HfSe3 (hafnium triselenide) (P21/m, No. 11) by r2SCAN+D3(BJ) => volume 23.6 Å3/atom
LiLuSeTe (P3m1) by MVS => harmonic average of the effective mass of holes over crystal directions 0.388 m₀
Cs2Rb2KNa3S4 (Fmm2) by MACE-MPA-0+D3(BJ) (machine-learned potential) => heat of formation -1.17 eV atom⁻¹
BaTaO3 (Pm-3m), on the lattice of BaScO3 by HSE06 hybrid DFT => DOS within ~0.2 eV of E_F 0.211 states/eV per atom
AgLiPtSn (F-43m, No. 216) by DFT-LDA => heat of formation -0.45 eV atom⁻¹
CuOScTe (P4/nmm, No. 129) by DFT (PBEsol) => K_0 91 GPa
NaCl-type barium oxide, (001) in-plane biaxial strain of -1.2% by rigid-ion Morse (force field) => volume 20.4 Å3/atom
MgPb3Se3Te (R3m, No. 160) by r2SCAN meta-GGA => minimum optical phonon frequency ω_min at the Γ point (imaginary modes negative) 34.88 cm⁻¹
Cd2AgAlTe4 (I-42m), on the lattice of Mg2AgAlTe4 by MVS => calculated smallest valence-to-conduction band gap at the same k-point 2.499 eV
BeCdSe2 (Pna21) by DFT (PBEsol) => max. Γ phonon freq. (computed cell) 507.8 cm⁻¹
Cd2HfZn3 (P4/mmm, No. 123), lattice parameters set to Mg2HfZn3 values by HSE06 hybrid DFT => minimum optical phonon frequency ω_min at the Γ point (imaginary modes negative) 63.22 cm⁻¹
GeHf4Ni (I422, No. 97) by MS-PBEl (remark: doubtful: the average over energy may be far from the value at the Fermi level itself, and can even change the other way) => DOS within ~0.2 eV of E_F 1.151 states/eV per atom
AgCuSc2Se4 (I-4, No. 82), under 4 GPa pressure by DFT (PBEsol) => minimum optical phonon frequency ω_min at the Γ point (imaginary modes negative) -31.42 cm⁻¹
MnNiP4 (P2/m) by r2SCAN meta-GGA => minimum optical phonon frequency ω_min at the Γ point (imaginary modes negative) 209.2 cm⁻¹
As2CaN4 (Cc, No. 9) by r2SCAN meta-GGA => ε(0) 10.3
Au2Cu2SbSn (I4mm, No. 107) by MACE-MPA-0 (machine-learned potential) => volume 19.1 Å3/atom